BaCaBiBr (R-3m); r2SCAN shifted to the HSE06 gap + SOC; refractive index at 589 nm (across c) 3.04; refractive index at 589 nm (along c) 2.82
Sr6PdPt (Amm2); r2SCAN+rVV10; width of hyperbolic range 0.00 eV; mean interband ε2 from 800 to 2500 nm 32